First-principles data

SiCl2 adsorbed on Ir(111) | rev-vdW-DF2 | d(Cl_ads–Ir_surf), shortest 2.55 Å | d(Si_ads–Ir_surf), shortest 2.32 Å | longest Cl-Si bond length in the adsorbate 2.19 Å